DFT results

Crystal	Space group	Method	Density of states within about 0.2 eV of the Fermi energy [states/eV per atom]
Sr2ZnCd3Pb2Si2	C2	HSE06	0.353